According to r²SCAN+rVV10, HfS₃Sn (space group Pnma, no. 62) has a second-order elastic constant C11 of 41.3 GPa, a second-order elastic constant C12 of 22.8 GPa, a second-order elastic constant C13 of 21.2 GPa, a second-order elastic constant C22 of 117 GPa, a second-order elastic constant C23 of 14.4 GPa and a second-order elastic constant C33 of 42.6 GPa. According to r2SCAN, the 151Eu nuclear gamma resonance (NGR) spectrum of AgEuIn (space group Imm2, no. 44) has a site-averaged isomer shift δIS (rel. to EuF₃) of -8.9 mm/s.